Computed values

DFT (PBEsol) predicts that ordered Mg$_{0.75}$Zn$_{0.25}$Te$_{0.875}$Se$_{0.125}$ (Imm2) (-1.5% equibiaxial strain in (001)) has a largest Mg–ligand distance in the first coordination shell of 3.066 Å and a (001) out-of-plane strain of 1.141 %. DFT (PBE) gives Mg14SiBi (Amm2) (+1.5% biaxial strain in the (001) plane) a largest Mg–ligand distance in the first coordination shell of 3.405 Å and a (001) out-of-plane strain of -1.048 %. DFT (PBEsol) gives β-Mg$_{2}$SiO$_{4}$ (uniaxial [001] strain of -1%) a largest Mg–ligand distance in the first coordination shell of 2.126 Å and an average lateral strain of 0.235 %. DFT (PBEsol) predicts that MgCdZnO$_{3}$ (magnesium cadmium zinc oxide) (Cm) (under an applied pressure of 4 GPa) has a largest Mg–ligand distance in the first coordination shell of 1.953 Å and a volumetric strain of -3.010 %.